Simulation summary

compound, method, remark, reaction threshold energy from thermochemistry at 0 K [eV]
gas-phase dissociative ionization e⁻ + TiCl3(SMe) → TiCl3 + SMe⁺ + 2 e⁻, r2SCAN-D4//ωB97X-D3(BJ), not checked against measurements, 11.98